When Ge on Al's site next to a vacancy of Al in wurtzite AlN [P63mc] (charge 0, spin 1, about C1 symmetry, nucleus: Al with 4 N at 1.87 to 1.91 Å, 4.6 Å from the atom with the most spin) is calculated with DD-PBE0 on HSE06 geometries, the ²⁷Al nuclear quadrupole coupling constant (NQCC) is 4.89 MHz and the atomic spin population (Voronoi partitioning) is 0.000 electrons.
We ran HSE06 on Hf on Al's site next to Hf on Al's site in θ-Al2O3 [C2/m] (charge +1, spin 1/2, on the Al site with 6 O at a mean 1.93 Å and the Al site with 6 O at a mean 1.93 Å, about Cs symmetry, nucleus: Al with 4 O at 1.74 to 1.78 Å, 3.28 Å from the atom with the most spin, mean of 2 alike) (remark: the sign means little, as η is near 1) and found that its ²⁷Al nuclear quadrupole coupling constant (NQCC) is 8.32 MHz and its quadrupole asymmetry parameter is 0.92.